formula & case & method & remark & result \\
\hline
a free-standing (010) film of 7 cation layers cut from polar orthorhombic (Pca21) ZrO2 & polar axis c, bare & r2SCAN+rVV10 & not checked against measurements & spacing between cation layers 1 and 2 (counted from the face with the higher vacuum level) 2.664 Å; spacing between cation layers 2 and 3 (counted from the face with the higher vacuum level) 2.540 Å; spacing between cation layers 3 and 4 (counted from the face with the higher vacuum level) 2.697 Å; spacing between cation layers 4 and 5 (counted from the face with the higher vacuum level) 2.354 Å; spacing between cation layers 5 and 6 (counted from the face with the higher vacuum level) 2.712 Å; spacing between cation layers 6 and 7 (counted from the face with the higher vacuum level) 2.277 Å \\
unsupported (100) nanosheet of 6 cation layers taken from the θ polymorph of Al$_{2}$O$_{3}$ (C2/m) & indexed on a 11.8 × 2.9 × 5.6 Å cell, 2×1 cell, with 3 HF taken up on each face per 33 Å² cell & r2SCAN+rVV10 & not checked against measurements & spacing between cation layers 1 and 2 (counted from the surface, mean of both faces) 2.846 Å; spacing between cation layers 2 and 3 (counted from the surface, mean of both faces) 2.878 Å; spacing between cation layers 3 and 4 (counted from the surface, mean of both faces) 2.843 Å \\
vacuum-separated Hf$_{0.5}$Zr$_{0.5}$O$_{2}$ (011) slab containing 8 cation planes and constructed from the non-centrosymmetric orthorhombic structure (space group Pca2_1) & polar axis c, Hf and Zr in alternate planes, with 3 HF taken up on each face per 37 Å² cell & r2SCAN+rVV10 & not checked against measurements & spacing between cation layers 1 and 2 (counted from the polarization's positive face) 1.652 Å; spacing between cation layers 2 and 3 (counted from the polarization's positive face) 1.838 Å; spacing between cation layers 3 and 4 (counted from the polarization's positive face) 1.784 Å; spacing between cation layers 4 and 5 (counted from the polarization's positive face) 1.828 Å; spacing between cation layers 5 and 6 (counted from the polarization's positive face) 1.763 Å; spacing between cation layers 6 and 7 (counted from the polarization's positive face) 1.809 Å \\
vacuum-separated HfO$_{2}$ (111) slab containing 5 cation planes and constructed from the non-centrosymmetric orthorhombic structure (space group Pca2_1) & polar axis c, at -3% biaxial strain, bare, faces named by its polarization as cut & r2SCAN+rVV10 & not checked against measurements; the film left that phase as it relaxed, and what it became depends on the search & spacing between cation layers 1 and 2 (counted from the polarization's positive face) 2.974 Å; spacing between cation layers 2 and 3 (counted from the polarization's positive face) 3.040 Å; spacing between cation layers 3 and 4 (counted from the polarization's positive face) 3.040 Å; spacing between cation layers 4 and 5 (counted from the polarization's positive face) 2.975 Å \\
a free-standing (101) film of 6 cation layers cut from rutile (P42/mnm) TiO2 & 2×1 cell, with 1 H2O taken up on each face per 50 Å² cell & r2SCAN+rVV10 & not checked against measurements & spacing between cation layers 1 and 2 (counted from the surface, mean of both faces) 2.393 Å; spacing between cation layers 2 and 3 (counted from the surface, mean of both faces) 2.550 Å; spacing between cation layers 3 and 4 (counted from the surface, mean of both faces) 2.433 Å \\